| Formula | Functional | Remark | Thermal conductivity at 300 K [W/mK] | 300 K electronic heat conductivity λe [W/mK] | κph at 300 K [W/mK] |
|---|---|---|---|---|---|
| amorphous Ni50Ta15B35 (at.%) | DFT (r2SCAN) | a learned potential made the glass; this method failed its lab check | 4.69 | 4.08 | 0.61 |